rhombohedral Cs3Dy3ZrS8 in R-3m was studied in r2SCAN+rVV10, where its avg. Bader vol. (Cs) equals 35.6 Å3, its avg. Bader vol. (Dy) equals 15.7 Å3, its avg. Bader vol. (Zr) equals 12.7 Å3 and its avg. Bader vol. (S) equals 32.1 Å3.
trigonal BaCa2As2 in P-3m1 was studied in r2SCAN+rVV10, where its avg. Bader vol. (Ba) equals 29.9 Å3, its avg. Bader vol. (Ca) equals 16.2 Å3 and its avg. Bader vol. (As) equals 50.0 Å3.
Within r2SCAN meta-GGA, Ag3Au4Ga4 in P-1 is found to have an avg. Bader vol. (Ag) of 16.9 Å3, an avg. Bader vol. (Au) of 20.5 Å3 and an avg. Bader vol. (Ga) of 14.4 Å3.
Within r2SCAN meta-GGA, rhombohedral HfTa3Fe8 in R3m is found to have an avg. Bader vol. (Hf) of 13.3 Å3, an avg. Bader vol. (Ta) of 15.7 Å3 and an avg. Bader vol. (Fe) of 13.0 Å3.